| Crystal | Space group | Case | Theory | Remark | Result |
|---|---|---|---|---|---|
| TiIrSi | P31m | - | PBEsol | doubtful: the average over energy may be far from the value at the Fermi level itself, and can even change the other way | near-Fermi-level density of states (DOS, window half-width ≈ 0.4 eV) 0.659 states/eV per atom |
| Sr6RhSb2 | No. 189 | (10-10) face, t_film = 7.5 Å | r2SCAN | - | γ_surf 0.48 J m-2 |
| V3Te2 | No. 139 | - | rVV10 | - | B0 59 GPa |
| 2H-NbSe2 | - | bromine substituting for selenium, substitution level 1/16 | TM | doubtful: the cells may differ in a second way, such as a distortion that only some of them made, so their differences needn't come from the stated change | near-Fermi-level density of states (DOS, window half-width ≈ 0.4 eV) 0.606 states/eV per atom |
| RhNbO4 | P2/c | (001) surface, 5.1 Å film | r2SCAN | - | VBM depth below vacuum 5.93 eV |
| Co6AgCu7 | No. 38 | - | PBEsol | - | ΔEf 0.14 eV per atom |
| Sc3ZnO | No. 221 | fluorine substituting for oxygen, substitution level 1/7 | r2SCAN | - | a 4.355 Å; ⟨d⟩ from the doped site to its 6 NNs 2.234 Å; change in cell volume per atom 0.630 % |
| Ni2AgCuIn8 | No. 89 | - | PBEsol | - | minimum optical phonon frequency ω_min at the Γ point (imaginary modes negative) 58.47 cm⁻¹ |